Simulation summary

| Compound | Symmetry | Case | Method | Remark | Result |
|---|---|---|---|---|---|
| CuFeHf2O6 | R3 | neutral O vacancy (3-fold site), 40-atom cell | PBE | - | net spin moment of the cell 18 μB; largest spin moment on one atom 3.656 μB |
| ordered Mg₀.₂₅Cd₀.₂₅Zn₀.₅O | Pm | N_O center (next to 1 Cd, 2 Mg and 1 Zn), 1 of 16 replaced | PBEsol | - | net spin moment of the cell 1 μB |
| Li₂CN₂ | I4/mmm | S_N center, 1 of 18 replaced | LDA | doubtful: the moment doesn't fit the electron count, so bands are partly filled on this k-mesh | net spin moment of the cell 0.606 μB; largest spin moment on one atom 0.308 μB |
| α-AlNaO₂ | - | Na_Al× center, +1.2% biaxial strain in the (0001) plane of the ordered structure, 28-atom supercell | r2SCAN+rVV10 | - | net spin moment of the cell 2 μB; largest spin moment on one atom 0.215 μB |
| alpha-PbO2 | Pbcn | neutral Pb vacancy, 24-atom cell | r2SCAN | - | net spin moment of the cell 4 μB; largest spin moment on one atom 0.872 μB |
| Al₅GaP₃As₃ | P3m1 | O_P center (site 1 of 3), 1 of 9 replaced | r2SCAN | doubtful | net spin moment of the cell 1.001 μB |
| ordered Ga₀.₅Al₀.₅As₀.₅Sb₀.₅ | Pmm2 | Ti_Al center, -3% equibiaxial strain parallel to (001), a {001} plane of the underlying tetragonal lattice, Ti doping level 25% | HSE06 | - | net spin moment of the cell 1 μB; largest spin moment on one atom 0.903 μB |
| K3Na3B2S6 | P-1 | Sb substituting for S (site 2 of 3), 1 in 12 | LDA | - | net spin moment of the cell 1 μB; largest spin moment on one atom 0.817 μB |
| copper scandium aluminum oxide Cu₂ScAlO₄ | P2/m | V_Al× center, supercell of 32 atoms | vdW-DF-C09 | doubtful | net spin moment of the cell 0.093 μB; largest spin moment on one atom 0.045 μB |
| beta-Ge₃N₄ | P6₃/m | V_N× center (site 2 of 2), supercell of 28 atoms | PBE | doubtful: the moment doesn't fit the electron count, so bands are partly filled on this k-mesh | net spin moment of the cell 0.556 μB; largest spin moment on one atom 0.126 μB |
| Na₃SbO₄ | P2/c | N_O center (5-fold site), with 6.25% nitrogen | PBE+D3 | - | net spin moment of the cell 1 μB; largest spin moment on one atom 0.641 μB |
| NbPO₅ | P4/nmm | V_O× center (next to 1 Nb), supercell of 28 atoms | PBE | - | net spin moment of the cell 2 μB; largest spin moment on one atom 1.330 μB |
| ordered In₀.₂₅Ga₀.₇₅Se | - | Zn_In center in a sheet, 1 of 4 replaced | PBEsol+D3 | doubtful: a missing or small moment may come from starting with too little spin, or none | net spin moment of the cell 0.000 μB; largest spin moment on one atom 0.000 μB |
| zinc-blende GeC | F-43m | neutral C vacancy, 32-atom cell | HSE06 | doubtful | net spin moment of the cell 1.999 μB |
| HfSiC2 | P3m1 | P substituting for C (site 3 of 6), 5.56% P | PBEsol | doubtful | net spin moment of the cell 0.441 μB; largest spin moment on one atom 0.056 μB |
| ordered Sn₀.₅Ge₀.₅Si₂N₄ | Pm | V_N× center (site 7 of 8), supercell of 28 atoms | LDA | doubtful: the moment doesn't fit the electron count, so bands are partly filled on this k-mesh | net spin moment of the cell 0.500 μB; largest spin moment on one atom 0.183 μB |
| aluminum antimonide AlSb | - | Al_Sb× center, supercell of 32 atoms | PBEsol | doubtful | net spin moment of the cell 0.207 μB; largest spin moment on one atom 0.011 μB |
| cubic MoNa₂O₄ | - | Nb_Mo center, 1 of 8 replaced | r2SCAN | - | net spin moment of the cell 1 μB; largest spin moment on one atom 0.203 μB |
| In₃P₂As | P3m1 | Ge_P center (site 1 of 2), with 12.5% germanium | PBEsol | doubtful | net spin moment of the cell 0.166 μB; largest spin moment on one atom 0.021 μB |
| ordered Al₀.₇₅In₀.₂₅N | P4̄3m | V_N× center, supercell of 32 atoms | LDA | doubtful | net spin moment of the cell 0.313 μB; largest spin moment on one atom 0.059 μB |
| SiC | I-4m2 | In substituting for Si, under -1.2% of biaxial strain in the (001) plane, 1 in 16 | LDA | doubtful | net spin moment of the cell 0.250 μB; largest spin moment on one atom 0.011 μB |
| scandium indium gallium nitride Sc₆In₂GaN₉ | P3̄1m | V_N× center (site 1 of 3), supercell of 36 atoms | PBE | doubtful | net spin moment of the cell 0.131 μB; largest spin moment on one atom 0.016 μB |
| Si₅C₃ | P4̄3m | Mn_Si center (next to 4 Si), 1 of 20 replaced | PBEsol | doubtful: the moment doesn't fit the electron count, so bands are partly filled on this k-mesh | net spin moment of the cell 1.963 μB; largest spin moment on one atom 1.885 μB |
| ordered CuGa₀.₅Al₀.₅O₂ | P6̄m2 | Cd_Al center, with 16.7% cadmium | PBE | doubtful | net spin moment of the cell 0.262 μB; largest spin moment on one atom 0.042 μB |
| theta-Al2O3 | C2/m | F substituting for O (site 2 of 3), 8.33% F | PBEsol | - | net spin moment of the cell 0.975 μB; largest spin moment on one atom 0.107 μB |
| Li₈BC₇ | Fmm2 | dopants on nearby sites | PBEsol | - | net spin moment of the cell 2 μB; largest spin moment on one atom 0.234 μB; interaction energy of the pair (negative for attraction) -0.654 eV |
| ordered Sn₀.₅Si₀.₅O₂ | C222₁ | Ga_Si center, 1 of 4 replaced | PBE | - | net spin moment of the cell 1.001 μB; largest spin moment on one atom 0.174 μB |
| Ni₃TeO₆ | R3 | vanadium atom occupying a Te lattice site, 1 of 4 replaced | PBEsol | - | net spin moment of the cell 6.999 μB; largest spin moment on one atom 1.449 μB |
| ordered Hf₀.₅Zr₀.₅O₂ | Cmmm | Cu_Zr center, 1 of 4 replaced | HSEsol | doubtful | net spin moment of the cell 0.000 μB; largest spin moment on one atom 0.045 μB |
| lithium lanthanum iron oxide LiLa₂FeO₆ | R3̄ | Mn_Fe center, 1 of 4 replaced | r2SCAN | - | net spin moment of the cell 11 μB; largest spin moment on one atom 2.550 μB |
| sodium iron oxide NaFeO₂ | C2/m | Ag_Na center, 1 of 8 replaced | r2SCAN | - | net spin moment of the cell 0.001 μB; largest spin moment on one atom 4.081 μB |
| CrKRbCsF₆ | F4̄3m | Cs_Rb× center, supercell of 40 atoms | PBEsol | - | net spin moment of the cell 12 μB; largest spin moment on one atom 2.349 μB |